DFT results

## monoclinic NpCrSe4 (P2/m, monoclinic)
r2SCAN+rVV10 results
m*_DOS,h: 8.3 m0
300 K effective density of valence-band states NV: 6e+20 cm⁻³
energy separation to the next valence band of the same spin: 0.17 eV

## monoclinic LaKI4 (P2/m, monoclinic)
r2SCAN+rVV10 results
m*_DOS,h: 1.7 m0
300 K effective density of valence-band states NV: 5.8e+19 cm⁻³
energy separation ΔE to the next valence band: 0.13 eV